Simulation summary

compound & theory & remark & harmonic free energy of adsorption at 10 Pa (200 °C) [eV] & harmonic free energy of adsorption at 10 Pa (300 °C) [eV] & harmonic free energy of adsorption at 10 Pa (400 °C) [eV] \\
\hline
CH3CH(CH3)CH3 adsorbed on Ru(10-15) & rev-vdW-DF2 & this method missed its lab check on binding energies & 0.41 & 0.65 & 0.88 \\